Within r2SCAN+rVV10, As at the Bi position in tetradymite-type Bi2Se2Te (1 in 14) is found to have an energy of substitution of 0.89 eV.

Within HSE06, Ga at the Pt position in cubic PtCu3 (space group Pm-3m) (1 in 8) (remark: doubtful: it includes the strain energy of another functional's geometry) is found to have an energy of substitution of -0.20 eV.

Within TM, K at the Rb position in vacancy-ordered double perovskite rubidium hexaiodopalladate (1 in 8) (remark: doubtful: it includes the strain energy of another functional's geometry) is found to have an energy of substitution of 0.23 eV.

Cu substituting for Cd (site 3 of 3) in CdHgTe2 (space group P3m1) (1 in 9) was studied in r2SCAN+D3(BJ)+SOC (remark: doubtful: it includes the strain energy of another functional's geometry), where its energy of substitution equals 1.16 eV.